| Formula | Symmetry | System | Functional | Remark | Result | experimental value |
|---|---|---|---|---|---|---|
| InGaZnO₄ (IGZO) | R3m, no. 160 | point defect Au_Ga, 1 in every 4 substituted | HISS | - | computed widest band gap in the vicinity of the Fermi level 3.942 eV; computed HOMO-LUMO energy gap ΔEHL 3.942 eV | undoped InGaZnO4 (phase not stated): band gap 3.4 eV |
| rock-salt lead(II) selenide | - | - | DFT-LDA | - | VRH shear modulus G 32.11 GPa; E_Hill 81.74 GPa; elastic constant C11 154.6 GPa; elastic constant C12 12.66 GPa; elastic constant C44 17.66 GPa; Voigt-Reuss-Hill Poisson ratio ν_VRH 0.273 | shear modulus 25.4 GPa, Young's modulus 64.3 GPa (polycrystal, resonant ultrasound spectroscopy), C11 117.8 GPa (cubic, single crystal, 298 K), C12 19.8 GPa (rock salt, 195.8 K), C44 16 GPa (cubic), Poisson's ratio 0.28 |
| Nb6Mo5Ge | Immm | - | PET-OMat-S (machine-learned potential) | - | bulk modulus K 199 GPa | - |
| Ru₅Pt₃ | Cmm2, no. 35 | point defect Pt_Ru× (next to 6 Pt and 6 Ru), supercell size: 32 atoms | DFT (PBEsol) | - | mean density of states in a window of roughly ±0.4 eV centred on EF 1.222 states/eV per atom | - |
| (10-10) PdNiF₆ surface | R-3, no. 148 | slab thickness = 4.3 Å | DFT (PBEsol) | - | work function φ 7.99 eV | - |
| ZrGeO₄ (zirconium germanate) | I4₁/amd, no. 141 | point defect H_O, 1 in every 24 substituted | r²SCAN+rVV10 | - | net spin magnetization integrated over the cell 1 Bohr magnetons; largest local magnetic moment (spin contribution) 0.128 Bohr magnetons | - |
| MnCoSn4 | C2/m | Rh substituting for Co, 1 in 4 | r2SCAN meta-GGA | doubtful | mean density of states in a window of roughly ±0.4 eV centred on EF 0.384 states/eV per atom; spin polarisation in the vicinity of the Fermi level 1.00 %; net spin magnetization integrated over the cell 0.390 Bohr magnetons; largest local magnetic moment (spin contribution) 3.974 Bohr magnetons | - |
| (10-10) Sc₃GaO surface | P6₃/mmc, no. 194 | slab thickness = 15.8 Å | HSE06 hybrid DFT | - | mean density of states in a window of roughly ±0.2 eV centred on EF 0.734 states/eV per atom | - |
| Hf₂ZrNi₄Si₄ | C2/m, no. 12 | point defect V_Si× (6-fold site), supercell size: 33 atoms | DFT (PBEsol) | doubtful: a label or description may not fit the structure that was computed | mean density of states in a window of roughly ±0.4 eV centred on EF 0.453 states/eV per atom | - |
| Nb4VRu | P4/mmm | Cu substituting for Ru, 1 in 4 | r2SCAN meta-GGA | - | lattice parameter a 3.208 Å; unit-cell edge length c 9.607 Å; average bond length at the dopant site (8 nearest neighbors) 2.766 Å; relative variation of the volume per atom 0.011 % | - |
| In₂Al₂NAs₃ | Amm2, no. 38 | - | DFT (PBEsol) | - | mean density of states in a window of roughly ±0.4 eV centred on EF 0.172 states/eV per atom | - |
| (010) monoclinic europium diiodide surface | - | slab thickness = 8.1 Å | DFT (PBEsol) | - | average nearest-neighbour interatomic distance 3.094 Å; separation of the film's two opposite outermost atomic planes 6.517 Å; minimum interatomic distance 3.041 Å | - |
| BaAu2InSn | P4/nmm | (110) surface, 9.8 Å film | DFT (PBEsol) | - | mean density of states in a window of roughly ±0.2 eV centred on EF 0.494 states/eV per atom | - |
| Mn2CoSi | I4/mmm | - | r2SCAN meta-GGA | doubtful: the cell may not be fully relaxed | lattice parameter a 3.949 Å; unit-cell edge length c 11.72 Å | - |
| half-Heusler MgNiSb | F-43m | - | rSCAN | - | mean density of states in a window of roughly ±0.4 eV centred on EF 0.462 states/eV per atom | - |
| HfPt3S8 | C2/m | sheet, 2 layers | HISS | - | CBM effective mass 0.31 m_e | - |